Formula, Symmetry, System, Theory, Remark, Result
added Sn atom in a-SiOCN (11% H), -, "charge +2, Fermi level at mid-gap, mean over cells' lowest sites", PBEsol on r2SCAN geometries, not checked against measurements; the glass is a bond-switching model, insertion energy relative to bulk Sn 3.07 eV; E_sol (ref. free Sn atom) -0.50 eV
additional Sb atom dissolved in a-SiC:H (42% H), -, "charge +1, Fermi level at mid-gap, mean over cells' lowest sites", HSE06 on r2SCAN geometries, not checked against measurements; the glass is a bond-switching model; the glass settled further in some cells, E_sol (ref. free Sb atom) 0.15 eV
one excess Ga atom in hydrogenated a-SiCN at 21 at.% H, -, "charge +3, Fermi level at mid-gap, mean over cells' lowest sites", r2SCAN+rVV10 on r2SCAN geometries, not checked against measurements; the glass is a bond-switching model; the guest binds to a flaw of the glass in some cells; the glass settled further in some cells, insertion energy relative to bulk Ga 3.41 eV; E_sol (ref. free Ga atom) 0.38 eV
Mo2C, Pbcn, "gallium on the molybdenum site, rich limits set by the pure elements or spontaneous vacancies, ignoring other compounds", PBEsol on r2SCAN geometries, not checked against measurements, "defect formation energy of dissolved Ga, Mo-rich chemical potentials, bulk Ga reference 1.80 eV; defect formation energy of dissolved Ga, C-rich chemical potentials, bulk Ga reference 1.49 eV"
added Au atom in a-Ti35Al15N50, -, "relaxed from the largest voids, mean over sites", DFT-r2SCAN, not checked against measurements; a learned potential made the glass; the glass settled further at some sites, insertion energy relative to bulk Au 0.97 eV
Ni2Al3, P-3m1, "ruthenium on the nickel site, rich limits set by the pure elements or spontaneous vacancies, ignoring other compounds", optB86b-vdW on r2SCAN geometries, not checked against measurements, "defect formation energy of dissolved Ru, Ni-rich chemical potentials, bulk Ru reference 0.57 eV; defect formation energy of dissolved Ru, Al-rich chemical potentials, bulk Ru reference -0.97 eV"
HfC, Fm-3m, interstitial niobium atom, PBEsol on r2SCAN geometries, not checked against measurements, heat of solution of Nb from bulk niobium 9.96 eV
TiB2, P6/mmm, "Cl bound to the B vacancy, Cl next to 3 B and 6 Ti, including the vacancy's formation, Cl taken from Cl2 gas, removed B referred to the pure element", DFT-r2SCAN, not checked against measurements, solution energy without ZPE correction 8.85 eV; dissolution energy including zero-point vibrational energy 8.89 eV
one excess Nb atom in hydrogenated a-SiCN at 39 at.% H, -, "charge +1, Fermi level at mid-gap, mean over cells' lowest sites", PBEsol on r2SCAN geometries, not checked against measurements; the glass is a bond-switching model; this method may prefer other sites, insertion energy relative to bulk Nb 2.83 eV; E_sol (ref. free Nb atom) -4.87 eV
TiTaN2, I41/amd, "O bound to the N vacancy, O next to 3 Ta and 3 Ti and 2 N, including the vacancy's formation, O taken from O2 gas, removed N referred to the pure element", r2SCAN+rVV10 on rescaled r2SCAN geometries, "not checked against measurements; the real crystal is probably full of vacancies, unlike this ideal one", solution energy without ZPE correction -1.41 eV; ZPE-corrected solution energy (ZPE from r2SCAN) -1.40 eV
IrAl, Pm-3m, germanium on the iridium site, RPBE on r2SCAN geometries, not checked against measurements, dissolution energy of Ge with elemental bulk Ge and Ir as reference states 3.16 eV
RhAl, Pm-3m, copper on the rhodium site, optB86b-vdW on r2SCAN geometries, not checked against measurements, dissolution energy of Cu with elemental bulk Cu and Rh as reference states 2.02 eV
TaN, P-62m, "palladium on the tantalum site, the lowest of the inequivalent sites, rich limits set by the pure elements or spontaneous vacancies, ignoring other compounds", DFT-r2SCAN, not checked against measurements; may not be converged with the cell's size, "defect formation energy of dissolved Pd, Ta-rich chemical potentials, bulk Pd reference 3.88 eV; defect formation energy of dissolved Pd, N-rich chemical potentials, bulk Pd reference 1.18 eV"
added Co atom in a-ZrO2, -, "charge +1, Fermi level at mid-gap, mean over cells' lowest sites", PBEsol on r2SCAN geometries, not checked against measurements; a learned potential made the glass, insertion energy relative to bulk Co 1.15 eV; E_sol (ref. free Co atom) -4.67 eV
NiSi2, Fm-3m, interstitial niobium atom, optB86b-vdW on r2SCAN geometries, not checked against measurements, heat of solution of Nb from bulk niobium -0.02 eV
PtAl2, Fm-3m, "S bound to the Al vacancy, S next to 4 Pt and 6 Al, including the vacancy's formation, S taken from H2S with release of H2, removed Al referred to the pure element", r2SCAN+rVV10 on rescaled r2SCAN geometries, not checked against measurements, solution energy without ZPE correction 1.57 eV; ZPE-corrected solution energy (ZPE from r2SCAN) 1.47 eV